Calculated properties

r2SCAN molecular dynamics run on initially bare TiN(100), then modified (N replaced by O: 8.4 per nm²), recoil ejection of TiO from the surface, kick along the outward normal to the group TiO as a whole with ligands that it shared with its neighbours, which has 2 Ti-N, 2 Ti-O and 4 O-Ti bonds to the surface and whose Ti lies 0.36 Å below the highest atom, 0.71 nm² cell at 0 K, one trajectory after a recoil of 10.32 eV finished: peak restoring force on the TiO group = 3.95 eV/Å, Δz of TiO at F_max = 1.55 Å, ejection angle from the surface normal as the TiO clears the surface = 46 degrees, in-plane translational energy of TiO on leaving the surface = 0.34 eV, kinetic energy of TiO in its center-of-mass frame as it clears the surface = 0.63 eV, substrate kinetic energy as TiO escapes from the surface = 1.19 eV